Zr3NbNi2 (Fd-3m)
functional: r2SCAN meta-GGA
bulk modulus B: 137 GPa